Simulation summary

At the SCAN level, orthorhombic ordered Ta0.5Nb0.5N (Pmma, #51) shows a calculated band gap of 0.00 eV.